Calculated properties

orthorhombic Mg6AgAu5 [#65] | DFT (r2SCAN) | product of resistivity and electron mean free path along the least favourable axis: 10.8 ×10⁻¹⁶ Ω m²
orthorhombic SrCaInN [#63] | DFT (r2SCAN) | EFG Vzz (N): -1.46 ×10²¹ V/m² | asymmetry parameter η of the N EFG tensor: 0.99 | magnitude of e²qQ/h at the N site: 0.719 MHz | max. NQR freq. (N): 0.717 MHz
orthorhombic ScNiGa2 [#63] | DFT (r2SCAN) | interband ε2 at 3 eV: 13 | interband ε2 at 5 eV: 9.3
monoclinic PtCuZn4 [#12] | DFT (r2SCAN) | minimum copper–zinc bond distance d_min: 2.62 Å | minimum platinum–zinc bond distance d_min: 2.65 Å